Simulation summary

tetragonal MnFe2Pt2Co5 in P4/mmm, no. 123 by r2SCAN → total magnetic moment per atom 2.0 μ_B/atom
cubic Co4CuIn in F-43m, no. 216 by PBEsol → total magnetic moment per atom 1.0 μ_B/atom
rhombohedral Co4NiVS8 in R3m, no. 160, +2% biaxial strain in the (0001) plane by r²SCAN+rVV10 → total magnetic moment per atom 0.2 μ_B/atom
trigonal CoRu in P-3m1, no. 164 by LDA → total magnetic moment per atom 0.6 μ_B/atom
LaNiO6Br in P312, spins up-up-down by revPBE0 → total magnetic moment per atom 0.1 μ_B/atom
monoclinic Zn4CoIr7 in C2, no. 5 by HSEsol → total magnetic moment per atom 0.2 μ_B/atom
tetragonal HoSb2O4Cl in P4/mmm, no. 123 by WC → total magnetic moment per atom 0.5 μ_B/atom
orthorhombic MoNb3CrN5 in Imm2, no. 44 by r2SCAN → total magnetic moment per atom 0.3 μ_B/atom